First-principles data

Calculations on a vacancy of Al next to interstitial H in zinc-blende AlAs [F-43m] (charge 0, C3v symmetry) with HSE06 at r2SCAN's lattice (remark: the ground state's spin is unsure) yield a bond length r(H–As) at the defect centre (64-site cell, one-point Brillouin-zone sampling) of 1.513 Å.
Calculations on Sb(i) diffusion in tungsten disilicide (WSi2) [I4/mmm] with PBEsol on r2SCAN geometries (remark: not checked against measurements; may not be converged with the cell's size) yield a formation energy of the highest transition state for Sb migration, referenced to bulk Sb of 11.63 eV.